PBEsol run on rhombohedral Al4NP3(11-20) surface (space group R3m, No. 160), slab thickness = 7.4 Å finished: ionization energy = 5.68 eV
HSE06 run on hexagonal LaPdP(11-20) surface (space group P63/mmc, No. 194), slab thickness = 6.3 Å finished: ionization energy = 3.60 eV
MS1 run on orthorhombic Rb2PdO2(010) surface (space group Cmc21, No. 36), slab thickness = 22.3 Å finished: ionization energy = 1.67 eV
HISS run on rhombohedral NiGeO3(0001) surface (space group R-3, No. 148), slab thickness = 18.2 Å finished: ionization energy = 6.98 eV
HSE06 run on InGa4As4Sb (space group Imm2), (100) surface, 8.3 Å film finished: ionization energy = 5.12 eV
r²SCAN+D3(BJ)-ATM run on rhombohedral ZnAlPS(11-20) surface (space group R3m, No. 160), slab thickness = 13.4 Å finished: ionization energy = 6.07 eV
r²SCAN+D3(BJ)-ATM run on PdSe6I2 (space group P-1), sheet, 4 layers finished: ionization energy = 5.69 eV
HSE06 run on orthorhombic In4AlPSb4(100) surface (space group Imm2, No. 44), slab thickness = 6.7 Å finished: ionization energy = 5.14 eV
TASK run on tetragonal AlBN2(100) surface (space group P-4m2, No. 115), slab thickness = 9.8 Å finished: ionization energy = 5.46 eV
HSE06 run on Rb2HfCl6, (10-11) film, about 12 Å thick ({111} on the underlying cubic axes), with K for the outermost Rb (remark: doubtful: the cells may differ in a second way, such as a distortion that only some of them made, so their differences needn't come from the stated change) finished: ionization energy = 8.21 eV
PBEsol run on tetragonal Mg2AgGaSe4(100) surface (space group I-42m, No. 121), slab thickness = 11.9 Å finished: ionization energy = 5.91 eV
HISS run on orthorhombic Lu2TlF7(100) surface (space group Cmmm, No. 65), slab thickness = 13.7 Å finished: ionization energy = 8.93 eV
PBEsol run on InNbO3, sheet finished: ionization energy = 5.52 eV
HSE06 run on B8 MgTe(11-20) surface, slab thickness = 10.5 Å finished: ionization energy = 5.83 eV
PBEsol run on monoclinic ordered Cs0.4Li0.6At(010) surface (space group C2/m, No. 12), slab thickness = 7.2 Å finished: ionization energy = 5.08 eV
HSE06 run on CrPS3Te, Co atom occupying a Cr lattice site in a sheet, substituted fraction x = 1/6 finished: ionization energy = 6.55 eV
HISS+SOC run on Sr2NF, (001) film, about 13 Å thick, with H for the outermost F finished: ionization energy = 3.21 eV
r2SCAN run on cubic MgO2(110) surface (space group Pa-3, No. 205), slab thickness = 5.1 Å finished: ionization energy = 4.98 eV
r2SCAN run on half-Heusler TiNiGe(110) surface, slab thickness = 9.9 Å finished: ionization energy = 4.29 eV
LDA run on K2SCl6 (space group C2/m), (110) surface, 11.1 Å film finished: ionization energy = 6.66 eV
PBEsol run on monoclinic La2CrO6(001) surface (space group C2/c, No. 15), slab thickness = 8.0 Å finished: ionization energy = 5.08 eV
PBEsol run on Ba2AuP (space group R3m), (11-20) surface, 6.8 Å film finished: ionization energy = 3.03 eV
r2SCAN run on rhombohedral NiCuF6(11-20) surface (space group R-3, No. 148), slab thickness = 7.3 Å (remark: doubtful) finished: ionization energy = 9.08 eV
HSE06 run on Sr2CaI6, Se substituting for I (next to 2 Ca and 1 Sr) in a sheet, 1 in 18 finished: ionization energy = 7.03 eV
HISS run on TlSe-type In0.5Ga0.5Te(100) surface, slab thickness = 16.5 Å finished: ionization energy = 5.50 eV
PBEsol run on monoclinic BaSiSe3(001) surface (space group C2/m, No. 12), slab thickness = 16.0 Å finished: ionization energy = 4.90 eV
r2SCAN run on rhombohedral Ba2AuO2Br(11-20) surface (space group R-3m, No. 166), slab thickness = 4.3 Å finished: ionization energy = 3.55 eV
rVV10 run on triclinic YPSe4 (space group P-1, No. 2), 2D form, thickness of 2 layers finished: ionization energy = 5.90 eV
r2SCAN run on tetragonal MgBeSe2(110) surface (space group I-42d, No. 122), slab thickness = 10.0 Å finished: ionization energy = 6.32 eV
HSE06 run on K2Li2SnTe4 (space group Fmm2), (110) surface, 13.0 Å film finished: ionization energy = 5.90 eV
LDA run on InSbSe, Pb atom occupying a Sb lattice site (site 2 of 2) in a sheet, substituted fraction x = 1/12 (remark: doubtful) finished: ionization energy = 5.08 eV
HSE06 run on CsNaZnS2, (001) thin film, approximately 8 Å thick, indexed in the ordered unit cell, with O on the outermost S sites finished: ionization energy = 4.37 eV